r2SCAN+rVV10 run on a-SiO2 with 4.1 OH/nm², reaction O-H* + Si(OEt)4 → O-Si(OEt)3* + EtOH (first ligand exchange), 1.45 nm² cell (remark: one patch of a glass that a learned potential made) finished: new Si-O bond length in the product = 1.61 Å
r2SCAN+rVV10 run on a-Al2O3 (7.2 OH/nm²), reaction SiMe2(tBu)(NMe2) → SiMe2(tBu)* + NMe2* (SiMe2(tBu)(NMe2) = (tert-butyl)(dimethylamino)dimethylsilane), 1.11 nm² cell (remark: one patch of a glass that a learned potential made; other bonds change too; the slab has a lower form) finished: newly formed Si-O bond length in the product = 1.64 Å, newly formed N-Al bond length in the product = 1.85 Å
r2SCAN+rVV10 run on β-Si3N4(0001) at surface densities of 6.0 F nm⁻² and 6.0 NH nm⁻², etch step (*N)2(*NH)SiF + H2O(g) → (*N)2SiF(OH)···*NH2 (H2O adding across the Si-N back bond (to *NH)), 1.50 nm² cell finished: newly formed Si–O bond distance in the product state = 1.69 Å, newly formed N–H bond distance in the product state = 1.03 Å
r2SCAN+rVV10 run on (2×1)-reconstructed Si(100) surface with each dimer atom capped by a single Br, etch step (*Si)2(*SiBr)SiBr + H2O(g) → (*Si)2SiBr(OH) + *SiHBr (H2O breaking the Si-Si dimer bond), 1.18 nm² cell finished: newly formed Si–O bond distance in the product state = 1.64 Å, newly formed Si–H bond distance in the product state = 1.51 Å
r2SCAN+rVV10 run on hydroxylated monoclinic HfO2(-111), with 2.3 terminal OH and 2.3 bridging OH per nm², reaction SiMe3(NMe2) → SiMe3* + NMe2* (with further changes of bonds; SiMe3(NMe2) = (dimethylamino)trimethylsilane), 1.31 nm² cell (remark: other bonds change too) finished: newly formed Si-O bond length in the product = 1.63 Å, newly formed N-Hf bond length in the product = 2.36 Å
r2SCAN+rVV10 run on GaN(0001) with 3/4 ML OH and 1/4 ML H2O on the top-layer Ga atoms, reaction O-H* + SiMe3(NMe2) → O-SiMe3* + HNMe2 (SiMe3(NMe2) = (dimethylamino)trimethylsilane), 1.05 nm² cell (remark: the polar slab has an unscreened field; the slab has a lower form) finished: newly formed Si-O bond length in the product = 1.64 Å
r2SCAN+rVV10 run on a-InGaZnO4 with 6.9 OH/nm², reaction O-H* + O-SiHCl2* → (O)2SiHCl* + HCl (later ligand exchange; following O-H* + SiHCl3 → O-SiHCl2* + HCl; the grafted Si is bonded to one O of the surface), 1.16 nm² cell (remark: may be largely strain; one patch of a glass that a learned potential made) finished: new Si-O bond length in the product = 1.61 Å
r2SCAN+rVV10 run on amorphous Si2N2O (1.7 NH2/nm², 3.4 OH/nm², 3.4 NH/nm²), reaction O-H* + Si3H8 → O-SiH2(SiH3)* + SiH4, 1.18 nm² cell (remark: its edge-sharing tetrahedra may be unusually reactive; one patch of a glass that a learned potential made; the slab has a lower form) finished: newly formed Si-O bond length in the product = 1.63 Å
r2SCAN+rVV10 run on TiN(111), with a full layer of O in the places of the next N, and H on one O in three, reaction O-H* + SiMe3(NMe2) → O-SiMe3* + HNMe2 (first ligand exchange), 0.93 nm² cell finished: new Si-O bond length in the product = 1.70 Å
r2SCAN+rVV10 run on bare rutile TiO2(110), reaction SiMe3(NMe2) → SiMe3* + NMe2* (dissociative adsorption), 1.15 nm² cell (remark: sensitive to the slab's thickness) finished: new Si-O bond length in the product = 1.69 Å, new N-Ti bond length in the product = 1.89 Å
r2SCAN+rVV10 run on OH-functionalized (0001) surface of 4H-SiC (one Si–OH bond per top Si atom), etch step (*C)3Si(OH) + H2O(g) → (*C)2Si(OH)2 + *CH (H2O breaking the Si-C back bond), 0.98 nm² cell (remark: on the hexagonally stacked one of this polytype's two terraces) finished: newly formed Si–O bond distance in the product state = 1.63 Å, newly formed C–H bond distance in the product state = 1.08 Å
r2SCAN+rVV10 run on H-terminated Si0.5Ge0.5(100)-(2×1) with one H per dimer atom, etch step (*Ge)(*GeH)(*Si)Si(OH) + H2O(g) → (*Ge)(*GeH)Si(OH)2 + *SiH (H2O breaking the Si-Si back bond), at the Si that starts bonded to O at 1.66, Si at 2.36, Ge at 2.40 and Ge at 2.47 Å, whose 2.36 Å bond breaks, 1.22 nm² cell (remark: one random arrangement of the alloy) finished: newly formed Si–O bond distance in the product state = 1.65 Å, newly formed Si–H bond distance in the product state = 1.49 Å